First-principles data

Within r2SCAN, ordered Hf₀.₅Zr₀.₅N (#166) is found to have an Ep,mid/Ep,max of the three principal plasma energies of 1. Within r2SCAN, Na1 S2 Sn1 (#166) is found to have an Ep,mid/Ep,max of the three principal plasma energies of 1, a ⟨ε2^inter⟩ (λ = 800–2500 nm) of 0.0, an average 700–1350 nm optical absorption per particle volume for a small spherical nanoparticle in water of 10.4 μm² per μm³ and an average 400–700 nm optical absorption per particle volume for a small spherical nanoparticle in water of 3.4 μm² per μm³. Ba2 F2 Sb1 (#139) was studied in r2SCAN+rVV10, where its Ep,mid/Ep,max of the three principal plasma energies equals 1. Au1 Rb2 Tl1 (#139) was studied in r2SCAN, where its Ep,mid/Ep,max of the three principal plasma energies equals 0.56.